First-principles data

* rhombohedral ReSi3P3 (R3m): r2SCAN D_calc 4.55 g/cm^3, energy relative to competing phases 128 meV atom⁻¹, atomization energy per atom 4.68 eV atom⁻¹
* trigonal Mg4SnGe11Se24 (P312): r2SCAN D_calc 4.79 g/cm^3, energy relative to competing phases 50 meV atom⁻¹, atomization energy per atom 3.33 eV atom⁻¹
* 9R-BaSiO3: r2SCAN D_calc 5.98 g/cm^3, energy relative to competing phases 256 meV atom⁻¹, atomization energy per atom 6.03 eV atom⁻¹ [observed: BaSiO3 (P212121): density 4.4 g/cm³]
* monoclinic WFeAs4 (P2_1/c): LDA D_calc 9.17 g/cm^3, energy relative to competing phases 195 meV atom⁻¹, Fermi-level density of states 0.66 per eV per atom